DFT results

Formula	Symmetry	Case	Functional	Remark	ΔEf [eV]
hexagonal W2MoN3	P-6m2, #187	neutral B interstitial (B_i), +2% biaxial (0001) strain, 24-atom supercell, elemental reference states	DFT-LDA	doubtful: it includes the strain energy of another functional's geometry	1.20
lautite (CuAsS)	Pnma, #62	neutral native Cu interstitial (Cu_i), supercell size: 24 atoms, reference: pure elements	r²SCAN	-	1.81
trigonal In6PAs5	P3m1, #156	neutral P-on-As antisite defect (PAs) (site 2 of 5), supercell size: 36 atoms, reference: pure elements	GGA-PBEsol	doubtful: it includes the strain energy of another functional's geometry	0.01
tetragonal ordered Hf0.25Zr0.75O2	I-42m, #121	neutral Hf-on-Zr antisite defect (HfZr) (site 2 of 2), supercell size: 24 atoms, reference: pure elements	GGA-PBE	doubtful: it includes the strain energy of another functional's geometry	-0.31
trigonal tantalum disilicide (TaSi2)	P3212, #153	neutral Ta monovacancy (VTa), supercell size: 27 atoms, chemical potential limit: Si-rich	GGA-PBEsol	-	1.87
tetragonal ordered Ge0.5Si2.5N4	I-4, #82	neutral N monovacancy (VN) (next to 3 Si), supercell size: 28 atoms, reference: pure elements	GGA-PBEsol	-	5.28
trigonal ordered Ga0.5In0.5Sb	P3m1, #156	neutral In monovacancy (VIn), supercell size: 36 atoms, reference: pure elements	PET-OMat-S (machine-learned potential)	-	1.84
cubic Cs2CdPbF6	Fm-3m, #225	neutral Cd monovacancy (VCd), supercell size: 40 atoms, reference: pure elements	r²SCAN	doubtful: it includes the strain energy of another functional's geometry	5.69
rhombohedral GST-124 (GeSb2Te4)	R-3m, #166	neutral Ge monovacancy (VGe), supercell size: 28 atoms, reference: pure elements	GGA-PBE	doubtful	0.61
cubic cerium dialuminide (CeAl2)	Fd-3m, #227	neutral Ce-on-Al antisite defect (CeAl), supercell size: 24 atoms, chemical potential limit: Al-rich	PET-OMat-S (machine-learned potential)	-	3.32
AuCu3-type YSn3	-	neutral native Sn interstitial (Sn_i), supercell size: 32 atoms, chemical potential limit: Y-rich	SevenNet-0 (machine-learned potential)	-	2.09
willemite-II trisilicon tetranitride	I-43d, #220	neutral N monovacancy (VN), supercell size: 28 atoms, chemical potential limit: Si-rich	GGA-PBEsol	-	3.37
monoclinic ordered Ge0.625Si0.375	Cm, #8	neutral Ge monovacancy (VGe) (site 1 of 5), supercell size: 32 atoms, chemical potential limit: Si-rich	DFT-LDA	doubtful: it includes the strain energy of another functional's geometry	2.74
monoclinic ordered Hf0.5Zr0.25Ti0.25O2	Pm, #6	neutral O monovacancy (VO) (next to 2 Hf and 1 Ti), supercell size: 24 atoms, reference: pure elements	GGA-PBEsol	-	5.36
trigonal ordered Sn0.75Si1.25GeC	P3m1, #156	neutral C monovacancy (VC) (site 1 of 4), supercell size: 48 atoms, reference: pure elements	r²SCAN	-	0.54
tetragonal Ga4NP3	P-4m2, #115	neutral P monovacancy (VP) (site 1 of 2), supercell size: 32 atoms, reference: pure elements	r²SCAN+D4	-	3.47
HfTiGa4	I-4m2	neutral Hf-on-Ga antisite (next to 6 Ga, 2 Hf and 4 Ti), 24-atom cell, from the pure elements	GGA-PBEsol	-	1.06
VSnO4	Cmmm	neutral O vacancy (next to 1 Sn and 2 V), 24-atom cell, from the pure elements	GGA-PBEsol	-	4.13
CdHgTe2	P3m1	neutral Te vacancy (next to 1 Cd and 3 Hg), 36-atom cell, from the pure elements	r²SCAN+D4	doubtful: it includes the strain energy of another functional's geometry	2.39
HfZrMo4	F-43m	neutral Zr vacancy, 24-atom cell, from the pure elements	GGA-PBE	-	5.43
rhombohedral GeBiTe2	R-3m, #166	neutral Te-on-Ge antisite defect (TeGe), supercell size: 28 atoms, reference: pure elements	DFT-LDA	doubtful: it includes the strain energy of another functional's geometry	0.31
trigonal ordered W0.25Mo0.75Se1.5Te0.5	P3m1, #156	neutral W-on-Mo antisite defect (WMo) (site 1 of 3), supercell size: 36 atoms, reference: pure elements	PBE+D3(BJ)	-	0.48
HPbOBr	Pnma	neutral Pb vacancy, 32-atom cell, from the pure elements	TPSS	doubtful: it includes the strain energy of another functional's geometry	4.60
tetragonal SrAg2Si2	I4/mmm, #139	neutral Ag-on-Si antisite defect (AgSi), supercell size: 25 atoms, reference: pure elements	RPBE+D3	doubtful: it includes the strain energy of another functional's geometry	0.58
hexagonal WRu	P-6m2, #187	neutral Ru-on-W antisite defect (RuW), supercell size: 36 atoms, chemical potential limit: Ru-rich	PET-OMAD-S (machine-learned potential)	-	-0.36
trigonal ordered Zr0.5Ti0.5N	P3m1, #156	neutral Zr monovacancy (VZr), supercell size: 36 atoms, reference: pure elements	GGA-PBE	-	3.53
trigonal ordered Mg0.5Cd0.5S0.5Se0.5	P3m1, #156	neutral Se-on-S antisite defect (SeS), supercell size: 36 atoms, reference: pure elements	GGA-PBE	-	0.22
cubic Fe3AlH	Pm-3m, #221	neutral H monovacancy (VH), supercell size: 40 atoms, reference: pure elements	GGA-PBEsol	-	0.21
trigonal Hf6NiSb2	P31m, #157	neutral Hf monovacancy (VHf) (14-fold site), supercell size: 27 atoms, reference: pure elements	GGA-PBE	-	2.78
tetragonal ordered Sn0.25Ge0.125Si0.625	P-42m, #111	neutral native Si interstitial (Si_i), supercell size: 32 atoms, reference: pure elements	r²SCAN	-	3.93
monoclinic ordered TaWS2.5Se1.5	Cm, #8	neutral S-on-Se antisite defect (SSe) (site 1 of 3), supercell size: 24 atoms, reference: pure elements	PBE+D3(BJ)	-	-0.62
monoclinic ordered MoS0.25Se0.25Te1.5	Pm, #6	neutral Te monovacancy (VTe) (site 4 of 6), supercell size: 24 atoms, reference: pure elements	DFT-LDA	doubtful: it includes the strain energy of another functional's geometry	2.92